compound	symmetry	system	functional	calculated E_g [eV]
KBr3 (11-20)	No. 166	10.6 Å thin film	HISS	3.70
IrRhP4	No. 7	-	LC-ωPBE	5.51
SrPdMnGe2 (100)	No. 119	4.3 Å thin film	HSE	0.00
ZrTaC2 (010)	No. 59	9.1 Å thin film	HSE	0.00
Sr2OsH6	No. 225	-	r²SCAN+SOC	2.53
Sc3Rh4Cu (10-10)	No. 166	3.8 Å thin film	HSE	0.00
Au4Ag (110)	No. 12	10.3 Å thin film	HSE	0.00
V3Mo3Al (010)	No. 2	11.3 Å thin film	HSE12	0.00